First-principles data

We ran r2SCAN+rVV10 on the La-In-Sn-Bi compound LaInSnBi (space group Pmmm) and found that its K0 is 58 GPa.